Simulation summary

| formula | symmetry | functional | result |
|---|---|---|---|
| stannite Cu2FeS4Sn | - | r2SCAN | current spin polarization P (maximized over direction) 0.0 %; max. AM spin splitting 0.00 eV; average altermagnetic (AM) splitting of opposite-spin bands 0.000 eV |
| BiMnO(AsO4) | P-1 | r²SCAN+U | current spin polarization P (maximized over direction) 0.0 %; max. AM spin splitting 0.00 eV; average altermagnetic (AM) splitting of opposite-spin bands 0.000 eV |
| HgFeS2 | I-42d | r2SCAN | current spin polarization P (maximized over direction) 0.0 %; max. AM spin splitting 0.14 eV; average altermagnetic (AM) splitting of opposite-spin bands 0.034 eV; energy by which the lowest altermagnetic ordering is favored over its best non-AM competitor 41.5 meV per magnetic atom |
| CaMnCl4 | I41/a | r²SCAN+U | current spin polarization P (maximized over direction) 0.0 %; max. AM spin splitting 0.00 eV; average altermagnetic (AM) splitting of opposite-spin bands 0.000 eV |
| monoclinic CrF2NaO | C2/c | r2SCAN | current spin polarization P (maximized over direction) 0.0 %; max. AM spin splitting 0.00 eV; average altermagnetic (AM) splitting of opposite-spin bands 0.000 eV; energy by which the lowest altermagnetic ordering is favored over its best non-AM competitor 0.0 meV per magnetic atom |
| LiReO3 | R3c | r2SCAN | current spin polarization P (maximized over direction) 0.0 %; max. AM spin splitting 0.00 eV; average altermagnetic (AM) splitting of opposite-spin bands 0.000 eV; energy by which the lowest altermagnetic ordering is favored over its best non-AM competitor -32.2 meV per magnetic atom |
| TcP2O7 | C2/c | r2SCAN | current spin polarization P (maximized over direction) 0.0 %; max. AM spin splitting 0.00 eV; average altermagnetic (AM) splitting of opposite-spin bands 0.000 eV; energy by which the lowest altermagnetic ordering is favored over its best non-AM competitor -9.6 meV per magnetic atom |
| tetragonal Cl2CoO2Sr2 | I4/mmm | r²SCAN+U | current spin polarization P (maximized over direction) 0.0 %; max. AM spin splitting 0.00 eV; average altermagnetic (AM) splitting of opposite-spin bands 0.000 eV |
| tetragonal BaCuLa2O5 | P4/mbm | r2SCAN | current spin polarization P (maximized over direction) 0.0 %; max. AM spin splitting 0.00 eV; average altermagnetic (AM) splitting of opposite-spin bands 0.000 eV; energy by which the lowest altermagnetic ordering is favored over its best non-AM competitor -1.1 meV per magnetic atom |
| tetragonal NiO6Re2 | P42/mnm | r2SCAN | current spin polarization P (maximized over direction) 0.0 %; max. AM spin splitting 0.00 eV; average altermagnetic (AM) splitting of opposite-spin bands 0.000 eV |
| Ca2CrNbO6 | P21/c | r²SCAN+U | current spin polarization P (maximized over direction) 0.0 %; max. AM spin splitting 0.00 eV; average altermagnetic (AM) splitting of opposite-spin bands 0.000 eV; energy by which the lowest altermagnetic ordering is favored over its best non-AM competitor -0.3 meV per magnetic atom |
| rhombohedral MoNiO3 | R3c | r²SCAN+U | current spin polarization P (maximized over direction) 0.0 %; max. AM spin splitting 0.00 eV; average altermagnetic (AM) splitting of opposite-spin bands 0.000 eV; energy by which the lowest altermagnetic ordering is favored over its best non-AM competitor -10.4 meV per magnetic atom |
| monoclinic CaIrO4 | P21/c | r2SCAN | current spin polarization P (maximized over direction) 0.0 %; max. AM spin splitting 0.00 eV; average altermagnetic (AM) splitting of opposite-spin bands 0.000 eV; energy by which the lowest altermagnetic ordering is favored over its best non-AM competitor -12.7 meV per magnetic atom |
| tetragonal Cr2H6Li | P42/mnm | r2SCAN | current spin polarization P (maximized over direction) 0.0 %; max. AM spin splitting 0.00 eV; average altermagnetic (AM) splitting of opposite-spin bands 0.000 eV; energy by which the lowest altermagnetic ordering is favored over its best non-AM competitor -16.6 meV per magnetic atom |
| orthorhombic AgMgO4Pt | Imma | r2SCAN | current spin polarization P (maximized over direction) 0.0 %; max. AM spin splitting 0.00 eV; average altermagnetic (AM) splitting of opposite-spin bands 0.000 eV; energy by which the lowest altermagnetic ordering is favored over its best non-AM competitor -47.3 meV per magnetic atom |
| monoclinic O4Ru | C2/c | r2SCAN | current spin polarization P (maximized over direction) 0.0 %; max. AM spin splitting 0.00 eV; average altermagnetic (AM) splitting of opposite-spin bands 0.000 eV |
| tetragonal Br3CsMo | I4/mcm | r²SCAN+U+rVV10 | current spin polarization P (maximized over direction) 0.0 %; max. AM spin splitting 0.00 eV; average altermagnetic (AM) splitting of opposite-spin bands 0.000 eV; energy by which the lowest altermagnetic ordering is favored over its best non-AM competitor -97.2 meV per magnetic atom |
| orthorhombic CrLi2NiO4 | Imma | r2SCAN | current spin polarization P (maximized over direction) 0.0 %; max. AM spin splitting 0.00 eV; average altermagnetic (AM) splitting of opposite-spin bands 0.000 eV; energy by which the lowest altermagnetic ordering is favored over its best non-AM competitor -18.3 meV per magnetic atom |
| Y2MnFeO6 | P21/c | r2SCAN | current spin polarization P (maximized over direction) 0.0 %; max. AM spin splitting 0.00 eV; average altermagnetic (AM) splitting of opposite-spin bands 0.000 eV; energy by which the lowest altermagnetic ordering is favored over its best non-AM competitor -6.6 meV per magnetic atom |
| MnFeN2 | F-43m | r2SCAN | current spin polarization P (maximized over direction) 16 %; max. AM spin splitting 0.36 eV; average altermagnetic (AM) splitting of opposite-spin bands 0.102 eV; energy by which the lowest altermagnetic ordering is favored over its best non-AM competitor 40.8 meV per magnetic atom |
| monoclinic Ca2CoO6Te | P21/c | r²SCAN+rVV10 | current spin polarization P (maximized over direction) 0.0 %; max. AM spin splitting 0.00 eV; average altermagnetic (AM) splitting of opposite-spin bands 0.000 eV; energy by which the lowest altermagnetic ordering is favored over its best non-AM competitor -6.5 meV per magnetic atom |
| NaVO2 | I41/amd | r²SCAN+U | current spin polarization P (maximized over direction) 0.0 %; max. AM spin splitting 0.00 eV; average altermagnetic (AM) splitting of opposite-spin bands 0.000 eV; energy by which the lowest altermagnetic ordering is favored over its best non-AM competitor -0.5 meV per magnetic atom |
| hexagonal CrLiScSe3 | P6322 | r²SCAN+rVV10 | current spin polarization P (maximized over direction) 0.0 %; max. AM spin splitting 0.00 eV; average altermagnetic (AM) splitting of opposite-spin bands 0.000 eV; energy by which the lowest altermagnetic ordering is favored over its best non-AM competitor -227.5 meV per magnetic atom |
| hexagonal F6MnRb2 | P63mc | r²SCAN+U | current spin polarization P (maximized over direction) 0.0 %; max. AM spin splitting 0.00 eV; average altermagnetic (AM) splitting of opposite-spin bands 0.000 eV; energy by which the lowest altermagnetic ordering is favored over its best non-AM competitor -0.3 meV per magnetic atom |